Calculated properties

In experiments on CaSO4 (Cmcm), the size of the birefringence is 0.044 (anhydrite, at 589 nm, gamma minus alpha) and the refractive index is 1.57 (anhydrite).
Q: What does r2SCAN, of the electrons alone, at long wavelengths give for insoluble anhydrite (CaSO4)?
A: The birefringence δ is 0.057 and the refractive index is 1.608.

Task: estimate the r2SCAN, of the electrons alone, at long wavelengths result for Cd4 S5 Zn1 (space group R3m).
Answer: birefringence δ 0.015 and refractive index 2.347

Q: What does HSEsol, of the electrons alone, at long wavelengths give for Al4 As3 Sb1 (space group P-43m)?
A: The birefringence δ is 0.000 and the refractive index is 2.961.

Task: estimate the r2SCAN, of the electrons alone, at long wavelengths result for Sm3AlS6 (space group Cmc21).
Answer: birefringence δ 0.054 and refractive index 2.399

Q: What does HSE06, of the electrons alone, at long wavelengths give for Cd2Nb2O7 (space group Fd-3m)?
A: The birefringence δ is 0.000 and the refractive index is 2.287.

Task: estimate the r2SCAN, of the electrons alone, at long wavelengths result for Bi2 O5 Si1 (space group Cmc21).
Answer: birefringence δ 0.142 and refractive index 2.135

Task: estimate the HSEsol, of the electrons alone, at long wavelengths result for GaAl3Sb4 (space group P-43m).
Answer: birefringence δ 0.000 and refractive index 3.288

Task: estimate the HSE06, of the electrons alone, at long wavelengths result for Al1 Cd1 Sb1 Te1 (space group Pmn21).
Answer: birefringence δ 0.034 and refractive index 2.924

Measurements on ZnSiAs2 (I-42d) find a refractive index of 3.19 (chalcopyrite, at 10600 nm).
Q: What does r2SCAN, of the electrons alone, at long wavelengths give for chalcopyrite ZnSiAs2?
A: The birefringence δ is 0.030 and the refractive index is 3.314.

Q: What does HSE06, on the structure from r2SCAN+U, of the electrons alone, at long wavelengths give for In2 O7 V2 (space group C2/m)?
A: The birefringence δ is 0.495 and the refractive index is 2.325.

Q: What does r2SCAN, of the electrons alone, at long wavelengths give for defect chalcopyrite ZnIn2Te4?
A: The birefringence δ is 0.030 and the refractive index is 2.954.

Task: estimate the PBEsol+U, on the structure from r2SCAN+rVV10, of the electrons alone, at long wavelengths result for Cd2MnTe3 (space group P3m1).
Answer: birefringence δ 0.007 and refractive index 2.838